gaseous MnCp(CO)(NH3), name: ammine(carbonyl)(cyclopentadienyl)manganese
functional: PBE0-D3(BJ)//ωB97X-D3(BJ)
remark: a ground state's spin is unsure
relative electronic energy of the quintet state (triplet = 0): 0.09 eV